Calculated properties

| formula | space group | system | experiment | method | remark | result |
|---|---|---|---|---|---|---|
| VCr2AlO6 | R3 | +2% biaxial strain in the (0001) plane, other dimensions held | - | PBE | not the ground state | largest atomic spin magnetic moment 2.488 μ_B; elastic strain energy 12.03 meV/atom; average in-plane normal stress (+ tensile, − compressive) 9.483 GPa |
| monoclinic Si2 Ti1 Zr1 | P2$_1$/m | +1.6% (001) biaxial strain | - | MACE-MPA-0 (machine-learned potential) | - | average volume per atom 16.6 Å3/atom |
| hexagonal N1 W1 | P6$_3$/mmc | - | - | PBE | - | density of states within about 0.2 eV of the Fermi energy 0.411 states/eV per atom; ⟨v$_F$⟩ 7.864 10⁵ m/s |
| zuktamrurite (FeP$_2$) | - | - | density = 5.12 g/cm³ (X-ray), a = 4.99 Å (oP6, on the paper's own axes) | PBEsol | - | ρ$_{calc}$ 5.309 g/cm^3; average distance from each atom to its closest neighbor 2.214 Å; unit cell dimension a 4.920 Å; lattice parameter b 5.581 Å; unit-cell parameter c 2.684 Å; avg. NN distance at the P site (4 neighbors) 2.230 Å |
| monoclinic Hf1 Pd2 Si4 Ta1 | Pm | - | - | PBE | - | average volume per atom 16.1 Å3/atom |
| IrCu2Sn | R3m | at 2.5 GPa | - | r2SCAN | - | density of states within about 0.2 eV of the Fermi energy 0.253 states/eV per atom |
| perovskite KMgH$_3$ | - | - | - | SevenNet-l3i5 (machine-learned potential) | - | lowest ω$_{opt}$(Γ) (< 0 if imaginary) 175.3 1/cm |
| tetragonal Re1 S6 W1 | P4/mmm | - | - | PBEsol | - | average volume per atom 24.6 Å3/atom |
| monoclinic Hf1 O8 Ti2 V1 | Pm | +0.8% strain applied along the [100] axis | - | HSEsol | - | largest atomic spin magnetic moment 0.784 μ_B |
| cubic Li1 Pt7 | Fm$\bar{3}$m | - | - | PBEsol | - | Poisson's ratio (Voigt–Reuss–Hill average) 0.333; polycrystalline longitudinal elastic wave velocity v$_l$ 4.557 km/s; transverse sound velocity v$_t$ of the polycrystalline aggregate 2.278 km/s; θ$_D$ from elastic constants 312.0 K |
| Ag2I3 | R-3c | on the lattice of Ag2Br3 | - | r2SCAN | - | density of states within about 0.2 eV of the Fermi energy 0.792 states/eV per atom |
| cubic Ti | Im$\bar{3}$m | - | - | r²SCAN+rVV10 | - | total magnetic moment per atom 1.42 μB per atom |